DFT results

Al on Zr's site near the interface of amorphous ZrO2 on amorphous Al2O3, 0.7 Å into the amorphous ZrO2 from interface 1, at a site bonded to 7 O
functional: DFT-HSE06
remark: one site in one model; a metastable level; includes a wider rearrangement of the stack; not converged with the cell's size; this method missed its lab check
Fermi level above the amorphous ZrO$_2$ VBM at which charge states 0 and -1 have equal formation energy: 0.64 eV
E$_C$ − E$_t$ (0/-1, a-ZrO$_2$): 4.42 eV
Fermi level above the amorphous Al$_2$O$_3$ VBM at which charge states 0 and -1 have equal formation energy: 0.69 eV
E$_C$ − E$_t$ (0/-1, a-Al$_2$O$_3$): 4.75 eV

missing O atom near the interface of amorphous ZrO$_2$ with amorphous SiO$_2$, mixed Si/Zr coordination (2 Si, 1 Zr), 1.4 Å inside a-SiO$_2$ from interface 2
functional: DFT-r2SCAN
remark: one site in one model; the same calculation in HSE06 missed its lab check
Fermi level above the amorphous ZrO$_2$ VBM at which charge states +2 and 0 have equal formation energy: 2.85 eV